{"formula": "trigonal Ge2SbScTe5", "sg": "P3m1", "xc": "DFT-r2SCAN", "hole mass (harmonic mean over directions) [m_e]": 0.078}